Computed values

Task: estimate the PBEsol on r2SCAN+rVV10 geometries result for a free-standing (011) slab of polar orthorhombic (Pca21) Hf₀.₅Zr₀.₅O₂ with 8 cation layers (polar axis: c, ordering: alternate Hf and Zr planes, adsorbates per 37 Å²: 1 NH₂⁻ on positive face, 1 H⁺ on negative face) (remark: not checked against measurements; rough, as the bare film leaves this phase).
Answer: reaction energy ΔE per +/− charge pair deposited on the surfaces of the adsorbate-free slab, with NH₃ as reactant (negative if downhill) -0.253 eV

Q: What does r2SCAN on r2SCAN+rVV10 geometries give for a free-standing (110) film of 6 cation layers cut from tetragonal (P42/nmc) HfO2 (indexed on a 3.6 × 3.6 × 5.2 Å cell, with 1 × (3 O replaced by 2 N) on each face per 26 Å² cell) (remark: not checked against measurements; it may have no barrier to the lower form; the bare film was held to its symmetry; only metastable)?
A: The E_sub per 2 N replacing 3 O (bare film reference, NH₃ source, H₂O by-product, negative if favorable) is 4.809 eV.

Task: estimate the one-shot HSE06 on r2SCAN+rVV10 orbitals and geometries result for a free-standing (001) film of 6 cation layers cut from polar orthorhombic (Pca21) ZrO2 (polar axis c, with 1 × (OH⁻ added on the positive face and H⁺ added on the negative face) per 27 Å² cell) (remark: not checked against measurements; rough, as the bare film leaves this phase).
Answer: reaction energy ΔE per +/− charge pair deposited on the surfaces of the adsorbate-free slab, with H₂O as reactant (negative if downhill) -0.930 eV